* MgSc₂RuC in P4/mmm, tetragonal, neutral scandium vacancy, supercell size: 30 atoms: r2SCAN meta-GGA density of electronic states g(E) within roughly 0.4 eV on either side of the Fermi level 0.418 states/eV per atom
* β-Ti3Au in Pm-3n: MS1 (remark: doubtful: the average over energy may be far from the value at the Fermi level itself, and can even change the other way) density of electronic states g(E) within roughly 0.4 eV on either side of the Fermi level 1.005 states/eV per atom